Simulation summary

According to HSE06, Cd2Zn3S3Se2 in R3m, rhombohedral has a calculated smallest direct gap of 1.721 eV.
According to HSEsol, the (100) face of RbSrSb in P4/nmm, tetragonal (8.4 Å film) has a calculated smallest direct gap of 1.126 eV.
According to HSE06, the (100) face of RbTl2F7 in Cmmm, orthorhombic (3.4 Å film) has a calculated smallest direct gap of 3.981 eV.
At the HSE12 level, the (010) face of Y2ScAlO6 in P21/c, monoclinic (8.3 Å film) shows a calculated smallest direct gap of 5.299 eV.
At the HISS+SOC level, a 2D form of ordered MoS0.5Te1.5 in C2/m, monoclinic (2 layers) shows a calculated smallest direct gap of 1.345 eV.
At the GW (G0W0@r²SCAN) level, ordered Hg0.6Zn0.4Te in Imm2, orthorhombic shows a calculated smallest direct gap of 0.717 eV.
According to r2SCAN, the (110) face of wolframite-type ScTaO4 (7.3 Å film) has a calculated smallest direct gap of 3.992 eV.
At the r²SCAN+D3(BJ) level, AgSCO3F3 in R-3, rhombohedral shows a calculated smallest direct gap of 3.907 eV.
According to HSE06, the (11-20) surface of BaSrNCl in R3m (3.9 Å film) has a calculated smallest direct gap of 1.743 eV.
According to HISS, the (11-20) surface of RbKCd2As2 in P-3m1 (6.8 Å film) has a calculated smallest direct gap of 1.165 eV.
According to PBEsol, the (100) face of Ag2InBS4 in I-4, tetragonal (8.3 Å film) has a calculated smallest direct gap of 1.229 eV.
At the LDA level, the (110) face of Ca2Ni3O8 in C2/m, monoclinic (15.0 Å film) shows a calculated smallest direct gap of 0.191 eV.
According to HSE06+D3, a 2D form of Sn3GeSSe7 in Cm, monoclinic (1 layer) has a calculated smallest direct gap of 1.395 eV.
At the r2SCAN level, the (010) face of CoPTe in Pca21, orthorhombic (17.4 Å film) shows a calculated smallest direct gap of 0.701 eV.
According to HSE06, the (010) surface of Ag2CdSiS3Se in Cm (7.8 Å film) has a calculated smallest direct gap of 2.512 eV.
According to HSE06, the (11-20) face of K2CuCoH6 in P-3m1, trigonal (11.1 Å film) has a calculated smallest direct gap of 2.529 eV.
At the HISS level, the (111) surface of Mg8SiSn3 in Pm-3m (3.8 Å film) shows a calculated smallest direct gap of 1.012 eV.
At the r2SCAN level, the (100) face of BeZn2SSe2 in Imm2, orthorhombic (5.7 Å film) shows a calculated smallest direct gap of 2.832 eV.
At the HISS level, Ba2ZnBi2 in Cmc21 shows a calculated smallest direct gap of 0.496 eV.
At the LDA level, the (010) face of LuYO4 in Cm, monoclinic (9.1 Å film) shows a calculated smallest direct gap of 2.485 eV.
According to LDA, ordered Sc0.5In0.5N in Pmc21, orthorhombic has a calculated smallest direct gap of 2.207 eV.
According to HSE06, the (11-20) face of InBP2 in P3m1, trigonal (9.0 Å film) has a calculated smallest direct gap of 1.365 eV.
At the HSE06 level, the (100) face of La2SnSe5 in Pbam, orthorhombic (4.0 Å film) shows a calculated smallest direct gap of 1.664 eV.
At the HSE06 level, the (100) surface of Pb4SnTe5 in Immm (9.1 Å film) shows a calculated smallest direct gap of 1.230 eV. Measurements on Pb0.8Sn0.2Te (alloy, Fm-3m) find a band gap of 0.21 eV (300 K, p-type, electrolyte contact, near-surface region, capacitance-voltage extrapolation).